| compound | space group | system | functional | remark | surface energy [J/m²] |
|---|---|---|---|---|---|
| Ca₂CrSbO₆ | P2₁/c | (0 1 0) surface, t_film = 8.3 Å | WC | doubtful: it includes the strain energy of another functional's geometry | 0.96 |
| Mg4PtCu | I422 | (100) surface, 9.6 Å film | PET-OMat-S (machine-learned potential) | - | 1.07 |
| LaIrZn | P-6m2 | (11-20) surface, t_film = 8.6 Å | GAM | - | 0.85 |
| Cd₂ZnSeTe₂ | Cmc2₁ | (1 0 0) surface, t_film = 13.2 Å | sX-LDA | doubtful: it includes the strain energy of another functional's geometry | 0.34 |